First-principles data

## Cu<sub>3</sub>Ga<sub>4</sub>La (P4/mmm, #123)
HSEsol results
density of states within about 0.4 eV of the Fermi level: 0.383 states/eV per atom

## La<sub>6</sub>NS<sub>2</sub>Se<sub>3</sub> (C2/m, #12), neutral lanthanum-site vacancy (site 1 of 2), 36-atom supercell
r2SCAN results
density of states within about 0.4 eV of the Fermi level: 0.413 states/eV per atom

## ordered Zr<sub>0.5</sub>Ti<sub>0.5</sub>PdCuIn (P-4m2, #115), germanium dopant on an indium site (14-fold site), 1 of 8 replaced
r2SCAN results
density of states within about 0.4 eV of the Fermi level: 0.391 states/eV per atom

## Ag<sub>12</sub>CuIn<sub>3</sub> (P4/mmm, #123), neutral silver-site vacancy (site 4 of 5), 32-atom supercell
LDA results
density of states within about 0.4 eV of the Fermi level: 0.312 states/eV per atom

## Co<sub>3</sub>Ni<sub>4</sub>Pd (Pm, #6)
PBEsol results
density of states within about 0.4 eV of the Fermi level: 1.208 states/eV per atom
spin polarisation near the Fermi level: -68.77 %
largest spin moment on one atom: 1.796 μB

## In<sub>3</sub>Sc<sub>12</sub>Sn (P4/mmm, #123), magnesium dopant on an indium site (site 1 of 2), 1 of 6 replaced
LDA results
density of states within about 0.4 eV of the Fermi level: 1.507 states/eV per atom

## MoPd<sub>6</sub>Zn (P4/mmm, #123), neutral molybdenum antisite on the zinc site, 32-atom supercell
HSE06 results
density of states within about 0.4 eV of the Fermi level: 0.533 states/eV per atom

## CGaTa<sub>2</sub> MAX phase (P6<sub>3</sub>/mmc, #194)
LDA results
density of states within about 0.4 eV of the Fermi level: 0.362 states/eV per atom

## GaPdRuZr (I-4m2, #119), neutral zirconium-site vacancy, 32-atom supercell
HSE06 results
density of states within about 0.4 eV of the Fermi level: 0.328 states/eV per atom

## spinel copper cobaltite, neutral cobalt-site vacancy, 28-atom supercell
r2SCAN results
density of states within about 0.4 eV of the Fermi level: 0.518 states/eV per atom
spin polarisation near the Fermi level: -55.63 %
net spin moment of the cell: 6.999 μB
largest spin moment on one atom: 0.552 μB

## LaScZn<sub>2</sub> (P4/mmm, #123)
r2SCAN results
density of states within about 0.4 eV of the Fermi level: 0.860 states/eV per atom

## Hf<sub>3</sub>Se<sub>8</sub>Ta (P-3m1, #164)
optB88-vdW results
density of states within about 0.4 eV of the Fermi level: 0.247 states/eV per atom

## BaFeP (P4/nmm, #129)
HSE12s results
density of states within about 0.4 eV of the Fermi level: 0.598 states/eV per atom

## BaAlAsPO8 (P3m1)
PBEsol results
density of states within about 0.4 eV of the Fermi level: 0.531 states/eV per atom
shear modulus (Hill average): 36.07 GPa
Young's modulus (Hill average): 93.38 GPa
highest zone-centre vibration of the computed cell: 1006 cm⁻¹
Poisson's ratio (Hill average): 0.294
longitudinal speed of sound in a polycrystal: 5.626 km/s

## Ag<sub>11</sub>CuSbSn<sub>3</sub> (Pmm2, #25), neutral silver-site vacancy (site 2 of 6), 32-atom supercell
vdW-DF2 results
density of states within about 0.4 eV of the Fermi level: 0.275 states/eV per atom

## Au<sub>2</sub>CuNi<sub>3</sub>Sn<sub>6</sub> (P-3m1, #164)
OFR2 results
density of states within about 0.4 eV of the Fermi level: 0.437 states/eV per atom

## Sc3InO (R-3m)
HSE06 results
density of states within about 0.4 eV of the Fermi level: 0.567 states/eV per atom

## SrIrZn2 (R3m)
r2SCAN results
remark: doubtful
density of states within about 0.4 eV of the Fermi level: 0.432 states/eV per atom

## MoSe<sub>8</sub>TaW<sub>2</sub> (P-6m2, #187), neutral interstitial lithium, 36-atom supercell
OFR2 results
density of states within about 0.4 eV of the Fermi level: 0.372 states/eV per atom

## Hf<sub>2</sub>MoPtSi<sub>2</sub> (Pmc2<sub>1</sub>, #26)
mBEEF results
density of states within about 0.4 eV of the Fermi level: 0.634 states/eV per atom

## MoRuCoSi3 (R3m), Al substituting for Si (next to 4 Co and 6 Si), 1 in 18
BEEF-vdW results
density of states within about 0.4 eV of the Fermi level: 0.391 states/eV per atom

## Fe<sub>3</sub>Mg<sub>2</sub>P (R-3m, #166), neutral magnesium antisite on the iron site, 24-atom supercell
PBEsol+SOC results
remark: not the ground state
density of states within about 0.4 eV of the Fermi level: 0.764 states/eV per atom
net spin moment of the cell: 17.55 μB
largest spin moment on one atom: 1.827 μB
largest orbital moment on one atom, in size: 0.054 μB

## CoPt<sub>3</sub>Se<sub>6</sub> (R-3, #148)
r2SCAN results
density of states within about 0.4 eV of the Fermi level: 0.421 states/eV per atom
shear modulus (Hill average): 22.67 GPa
Young's modulus (Hill average): 61.17 GPa
elastic constant C11: 148.4 GPa
elastic constant C12: 63.35 GPa
elastic constant C13: 45.72 GPa

## AgAlZr (P6<sub>3</sub>/mmc, #194)
HSE06 results
density of states within about 0.4 eV of the Fermi level: 0.619 states/eV per atom